{"formula": "lithium-doped CuI containing 33 mol% CuBr, with a dopant concentration of 10^16.5 cm⁻³, grown at 350 °C and anion share 1", "xc": "HSE (33% exact exchange) with PBEsol spin-orbit shift", "acceptor ionization energy [eV]": 0.179}
{"formula": "cubic Rh3In3Ge4", "sg": "Im-3m", "xc": "DFT (r2SCAN)", "volume per atom [Å^3/atom]": 18.2}
{"formula": "monoclinic Ni3Sb2Se2(103) slab", "sg": "C2/m", "case": "no spin", "xc": "DFT (r2SCAN)", "surface energy σ [J/m²]": 0.50}
{"formula": "tetragonal Pd4Zn", "sg": "I4/m", "xc": "DFT (r2SCAN)", "volume per atom [Å^3/atom]": 14.6}
{"formula": "cubic BaSrZr2O6", "sg": "Fm-3m", "xc": "r2SCAN+rVV10", "volumetric mass density [g cm⁻³]": 5.78, "formation energy ΔE_cp relative to the most competing phases [meV atom⁻¹]": 30, "cohesive energy (E_coh) [eV/atom]": 6.95}
{"formula": "tetragonal Sm2Pd2Pb", "sg": "P4/mbm", "xc": "DFT (r2SCAN)", "volumetric mass density [g cm⁻³]": 10.24, "formation energy ΔE_cp relative to the most competing phases [meV atom⁻¹]": -41, "Fermi-level density of states [per eV per atom]": 0.55}
{"formula": "Ba2FeSnO6", "sg": "I4/mmm", "xc": "r2SCAN+U", "volumetric mass density [g cm⁻³]": 6.78, "formation energy ΔE_cp relative to the most competing phases [meV atom⁻¹]": 56, "Fermi-level density of states [per eV per atom]": 0.05}
{"formula": "monoclinic MgAu9", "sg": "P2/m", "xc": "DFT (r2SCAN)", "enthalpy of formation [eV/atom]": -0.13}
{"formula": "CsBa2Br5", "sg": "P21/c", "xc": "hybrid DFT (HSE06)", "theoretical energy band gap [eV]": 5.63}
{"formula": "CsAlMo2O8", "sg": "P-3m1", "xc": "NEVPT2", "⁴A2→⁴T2 transition energy of Cr³⁺ [eV]": 2.07, "E(⁴T_1(F)) of Cr³⁺ [eV]": 3.10}
{"formula": "cubic LiPt2Al", "sg": "Fm-3m", "xc": "DFT-PBE", "magnetic moment [μB per atom]": 0.00}
{"formula": "hexagonal YBr2F", "sg": "P6_3/mmc", "xc": "hybrid DFT (HSE06)", "theoretical minimum direct band gap [eV]": 4.95}
{"formula": "triclinic SrMgSi2O6", "sg": "P-1", "xc": "DFT (r2SCAN)", "magnetic moment [μB per atom]": 0.00}
{"formula": "Cs2SiS3", "sg": "C2/m", "case": "P on S's site", "xc": "r2SCAN+rVV10, against HSE06's band edges", "trap depth of the deepest defect level, relative to the nearest band edge [eV]": 1.77, "donor level below the CBM [eV]": 2.93, "height of the impurity acceptor level above the valence-band edge [eV]": 1.77}
{"formula": "LiRe2Al3", "sg": "P4/mmm", "xc": "r2SCAN+rVV10", "volume per atom [Å^3/atom]": 14.3}
{"formula": "orthorhombic Cs7BiTe", "sg": "Amm2", "xc": "rev-vdW-DF2", "enthalpy of formation [eV/atom]": -0.49}
{"formula": "K2Pt3", "sg": "P-3m1", "xc": "r2SCAN+rVV10", "volumetric mass density [g cm⁻³]": 6.32, "cohesive energy (E_coh) [eV/atom]": 4.17, "Fermi-level density of states [per eV per atom]": 0.478}
{"formula": "monoclinic Ag2Au3S5", "sg": "C2/m", "xc": "hybrid DFT (HSE06)", "theoretical energy band gap [eV]": 1.10}
{"formula": "Na3TbCl6", "sg": "P-3c1", "case": "element: Na, temperature: 600, vacancies: 2", "xc": "PET-OMat, by classical dynamics", "log10 of the Na tracer diffusion coefficient (or its upper bound) at 600 K with 2% Na vacancies, from MD with a universal interatomic potential [cm²/s]": -4.68, "base-10 logarithm of the sodium ion conductivity (or its upper limit) at 600 K with 2% vacancies on the sodium sublattice from molecular dynamics using a universal machine-learning potential [S/cm]": 0.01, "activation energy of sodium self-diffusion with 2% vacancies on the sodium sublattice from molecular dynamics with a universal machine-learning interatomic potential [eV]": 0.23}
{"formula": "monoclinic K2SiS3", "sg": "C2/m", "xc": "DFT (r2SCAN)", "r2SCAN-calculated ε_inf": 3.36}
{"formula": "cubic PtGaSi", "sg": "F-43m", "xc": "DFT (r2SCAN)", "magnetic moment [μB per atom]": 0.00}
{"formula": "tetragonal ZrIn3(112) slab", "sg": "I4/mmm", "xc": "PET-MAD, on a structure that it relaxed and DFT didn't", "adsorption energy of atomic hydrogen with the structure optimized and evaluated by a machine-learning potential [eV]": -0.27, "ΔE_ads of CO (ML potential for both geometry optimisation and energy) [eV]": -1.55, "difference in adsorption energies (H minus CO) from geometry optimisation with a machine-learned force field [eV]": 1.28}
{"formula": "tetragonal KNiSn3", "sg": "I4mm", "xc": "r2SCAN+rVV10", "enthalpy of formation [eV/atom]": -0.20}
{"formula": "defect chalcopyrite HgAl2Te4", "xc": "HSE06+D3", "enthalpy of formation [eV/atom]": -0.44}